DFT results

orthorhombic RuB$_2$, substitutional Al impurity at the Ru site (Al$_{Ru}$), 1-in-8 replacement by r²SCAN → substitution energy 1.77 eV
monoclinic La$_3$Co$_7$Ga$_2$ [C2/m], substitutional Hg impurity at the Ga site (Hg$_{Ga}$), 1-in-6 replacement by r²SCAN (remark: doubtful) → substitution energy 0.62 eV